{"compound": "InGaZnO4 with an amorphous structure", "system": "O atom (bonded to 1 Ga and 2 Zn; 2.72 Å from the defect) at interstitial H (charge -1; as H on metal; nearest metals Zn at 1.7 Å, Zn at 1.7 Å, In at 2.6 Å, Ga at 3.3 Å and Zn at 3.3 Å)", "method": "HSE06 on r²SCAN geometries", "remark": "such values missed their lab check; a learned potential made the glass; usually not the lowest form at this charge", "electric quadrupole coupling constant C_Q of the O-17 nucleus [MHz]": 5.32}